According to r2SCAN+rVV10//rev-vdW-DF2, Ru(chd) adsorbed on Ru(0001) precovered with 7.5 CO per nm² (1.59 nm² cell, chd: 1,3-cyclohexadiene) (remark: the same calculation in rev-vdW-DF2 missed its lab check on clean surfaces) has a reaction energy of formation from solid ruthenium, gaseous CH4 and gaseous H2 of 6.37 eV. At the rev-vdW-DF2 level, I-precovered Mo(110) (6.2 I per nm²) with adsorbed MoF (1.12 nm² surface supercell) (remark: this method missed its lab check on clean surfaces) shows a reaction energy of formation from solid molybdenum, gaseous HF and gaseous H2 of 0.23 eV and a change in adsorption energy relative to the clean surface (positive = weaker binding) of 0.57 eV. At the DD-PBE0 level, nitrogen substituting for oxygen in amorphous InGaZnO4 generated with a cooling rate of 3 K/ps (O position with first-shell Ga at 1.89, 1.89, 1.92 Å in the undefected host, EF at the CB minimum, (1/2)N2 and (1/2)O2 as energy references) (remark: a learned potential made the glass; not checked against measurements, and a related check on crystals missed; one site in one model) shows an E_form, charge state -1 of 3.15 eV.